Computed values

formula & symmetry & theory & result \\
\hline
InGaY4N6 & Cm & PET-OMat-S (machine-learned potential) & bulk modulus 121 GPa \\
monoclinic BaHfSiO₅ & C2/c, #15 & DFT-r2SCAN & volume 14 Å³ per atom \\
tetragonal NaMnSe₂ & I4̄m2, #119 & LDA+SOC & net moment 1.0 μB per atom \\
Ti2NbAl9 & Fmmm & DFT-r2SCAN & density 3.804 g/cm³; mean distance to the nearest neighbour 2.696 Å; lattice constant a 5.411 Å; lattice constant b 8.579 Å; lattice constant c 16.23 Å; mean distance from the Nb site to its 12 nearest neighbours 2.822 Å \\